Computed values

Compound, Space group, Case, Theory, Remark, Energy of the cheapest swap of two unlike atoms [eV]
hexagonal InMgSm, P-62m, -, r2SCAN, -, 0.75
CaZn2As2, P-3m1, elements: metals, r2SCAN, -, 2.69
tetragonal Lu2GeTe, I4_1/amd, elements: metals, r²SCAN+rVV10, -, -0.15
tetragonal Ni6FeTi, P4/mmm, -, r2SCAN, -, -0.05
maslovite (PtBiTe), -, -, r²SCAN+rVV10, -, 0.22
HgCd2Te3, Cc, -, r²SCAN+rVV10, -, -0.01
Ni3Sn-type Al3Gd, -, -, r2SCAN, -, 3.53
orthorhombic CuLuSrS3, Cmcm, elements: metals, r2SCAN, -, 2.05
MAX-phase GaTi2C, -, -, r2SCAN, -, 4.50
tetragonal Zr4CaN5, I4/m, -, r2SCAN, -, -0.13
tetragonal Sc2GeSe, I4_1/amd, elements: metals, r²SCAN+rVV10, another defect is cheaper, 7.99
ZrTi2N, Cmmm, -, r2SCAN, -, 0.66
orthorhombic InCuBaS3, Cmcm, elements: metals, r2SCAN, -, 1.00
triclinic Al2Fe3Mn4, P-1, -, r2SCAN, -, -0.21
C15 W2Zr, -, -, r2SCAN, -, 2.59
orthorhombic HfAg2S3, Cmce, -, r2SCAN, -, 1.65
orthorhombic YAsS, Pnma, -, r²SCAN+rVV10, -, 5.06
tetragonal ZnHgGeS4, I-4, -, r2SCAN, -, -0.06
triclinic TaBiO4, -, -, r2SCAN, -, 2.26
cubic Ga4AsP3, P-43m, -, r2SCAN, -, 3.06
NaFe3O5, Pnnm, -, r²SCAN+U, -, 2.06
tetragonal Cu4ZrSc5, P4mm, elements: metals, r2SCAN, -, -0.10
Mn4Co3, R-3, -, r2SCAN, -, -0.04
monoclinic Cd2Ge2Sb3P, C2, -, r²SCAN+rVV10, -, 0.69